Calculated properties

With PBEsol ΔSCF on HSE06 geometries, we obtain for an Al atom (bonded to 4 N at 1.87 to 1.93 Å; 2.0 Å from the defect's centre; 3.1 Å into the Al0.25Ga0.75N from the interface at the N face (000-1) of Al0.25Ga0.75N) at interstitial H (charge +1; 5.1 Å into the Al0.25Ga0.75N from the interface at the N face (000-1) of Al0.25Ga0.75N) in a stack of Si$_{3}$N$_{4}$/Al$_{0.25}$Ga$_{0.75}$N stack with interfaces on the polar Al$_{0.25}$Ga$_{0.75}$N faces (remark: atoms' shifts narrowly missed their lab check; one small model of the interface; the frozen core made Al's shifts 12% off in test molecules) a defect-induced shift in the Al 2p binding energy of the same atom of 0.39 eV, an Al 2p ΔBE, initial-state part (with defect minus without, same atom) of 0.42 eV and a contribution of final-state screening to the aluminum 2p XPS shift compared with the same atom without the defect of -0.03 eV.

With r2SCAN ΔSCF on HSE06 geometries, we obtain for an Al atom (bonded to 5 O at 1.78 to 2.02 Å; 4.0 Å from the defect's centre; 0.1 Å into the amorphous InGa3Zn2O8 from the interface) at an O vacancy with added S (charge +6; 0.3 Å into the amorphous InGa3Zn2O8 from the interface) in a stack of a-Al$_{2}$O$_{3}$-coated a-InGa$_{3}$Zn$_{2}$O$_{8}$ (remark: atoms' shifts narrowly missed their lab check; one small model of the interface; includes a wider rearrangement of the stack; an unsure alignment; atoms move off their sites; the passivant doesn't stay bonded at the defect; the frozen core made Al's shifts 12% off in test molecules; includes this model's interface dipole) a ΔBE(Al 2p) vs. the interior mean of defect-free amorphous Al$_{2}$O$_{3}$ of 0.59 eV.

Calculations on an Al atom (bonded to 5 O at 1.81 to 1.94 Å; bonded to the added O; 2.6 Å into the amorphous Al2O3 from the electrode's outer plane) at interstitial O (1.1 Å outside the electrode's outer plane) in a stack of amorphous Al2O3 between Mo(110) electrodes with 6.2 more O per nm² with LAK ΔSCF on r2SCAN geometries (remark: atoms' shifts narrowly missed their lab check; one small model of the interface; the stack has a lower, rebuilt form; the shift's zero is unsure by a few tenths of an eV; the frozen core made Al's shifts 12% off in test molecules) yield a ΔBE(Al 2p) vs. the defect-free a-Al$_{2}$O$_{3}$ average at 3–5.5 Å from the metal of -0.28 eV.

Calculations on an Al atom (bonded to 4 O at 1.76 to 1.83 Å; 2.7 Å from the defect's centre; 1.7 Å into the amorphous Al2O3 from the interface) at an O vacancy with added N (charge +4; spin moment 1 μB; 0.4 Å into the amorphous Al2O3 from the interface) in a stack of a-Al$_{2}$O$_{3}$-coated a-InGaZnO$_{4}$ with r2SCAN ΔSCF on HSE06 geometries (remark: atoms' shifts narrowly missed their lab check; one small model of the interface; the mean of any spin-split line; includes a wider rearrangement of the stack; an unsure alignment; atoms move off their sites; the passivant doesn't stay bonded at the defect; the frozen core made Al's shifts 12% off in test molecules) yield a defect-induced shift in the Al 2p binding energy of the same atom of 1.91 eV.